Computed values

adsorbate-free Ir(111), band of the torsion of CH3 bonded to N (4 modes per cell) at the reacting site after the step Hf(NMe2)4 → Hf(NMe2)3* + NMe2*, 1.0 nm² cell by r²SCAN+rVV10 (remark: not checked against measurements; the product may have lower forms) -> infrared intensity (per cell, field normal to the surface) 0.6 km/mol
amorphous InGaZnO4 surface model (OH coverage = 6.9 nm⁻²), band of the bend of OH bonded to two Zn (one mode per cell) at the reacting site after the step O-H* + TiCl4 → O-TiCl3* + HCl, 1.2 nm² cell by rev-vdW-DF2 (remark: not checked against measurements; one small patch, and a learned potential made the glass; the product may have lower forms) -> infrared intensity (per cell, field normal to the surface) 0.7 km/mol
hydroxylated α-Al2O3(0001), with 15.3 bridging OH per nm², band of the O-H stretch of OH bonded to two Al (the higher in wavenumber of 2 such; 3 modes per cell) at the reacting site before the step O-H* + SiPh(OMe)3 → O-SiPh(OMe)2* + MeOH, 1.4 nm² cell by DFT (PBEsol) (remark: not checked against measurements) -> infrared intensity (per cell, field normal to the surface) 34 km/mol
hydroxylated m-HfO2(-111) surface (OH coverage: 2.3 nm⁻² terminal, 2.3 nm⁻² bridging), band of the O-H stretch of OH bonded to two Hf (one mode per cell) at the reacting site before the step O-MoF5* + H2O → O-MoF4(OH)* + HF (earlier: MoF6 binds at O-H and loses F as HF), 1.3 nm² cell by DFT (PBEsol) (remark: not checked against measurements; other bonds also changed, which the equation doesn't show; rough, from few k-points) -> infrared intensity (per cell, summed over both in-plane directions) 4.1 km/mol
amorphous SiO2 surface model (OH coverage = 4.1 nm⁻²), band of the O-H stretch of hydrogen-bonded OH bonded to Si (the higher in wavenumber of 2 such; one mode per cell) at the reacting site after the step (O)2Hf(NEtMe)2* + H2O → (O)2Hf(NEtMe)(OH)* + HNEtMe (earlier: Hf(NEtMe)4 binds at O-H and loses NEtMe as HNEtMe, then the grafted group loses NEtMe as HNEtMe to another O-H), 1.5 nm² cell by DFT (PBEsol) (remark: not checked against measurements; one small patch, and a learned potential made the glass; the product may have lower forms) -> infrared intensity (per cell, field normal to the surface) 12 km/mol
(0001) surface of β-Si3N4 bearing 6.0 NH2 and 6.0 NH per square nanometer, band of the N-H stretch of weakly hydrogen-bonded NH bonded to two Si (2 modes per cell) at the reacting site before the step N-H* + SiHCl3 → N-SiHCl2* + HCl, 1.5 nm² cell by DFT (PBEsol) (remark: not checked against measurements; rough, from few k-points) -> infrared intensity (per cell, summed over both in-plane directions) 850 km/mol
(2×1)-reconstructed Si(100) surface with each dimer atom capped by a single H, band of the O-C stretch of CH3 bonded to O (mixed with the symmetric Hf-O stretch of O bonded to C and Hf; the higher in wavenumber of 2 such; one mode per cell) at the reacting site after the step Si-H* + Hf(OMe)4 → Si-Hf(OMe)3* + MeOH, 1.2 nm² cell by DFT (PBEsol) (remark: not checked against measurements; the product may have lower forms) -> infrared intensity (per cell, field normal to the surface) 97 km/mol
adsorbate-free Ru(0001), band of the Ru-O stretch of O bonded to Mo and Ru (mixed with the Mo-Cl stretch of Cl bonded to Mo; the higher in wavenumber of 2 such; one mode per cell) at the reacting site before the step MoO2Cl* → MoO2* + Cl* (earlier: MoO2Cl2 dissociates at its bond to Cl), 1.0 nm² cell by r²SCAN+rVV10 (remark: not checked against measurements) -> infrared intensity (per cell, field normal to the surface) 23 km/mol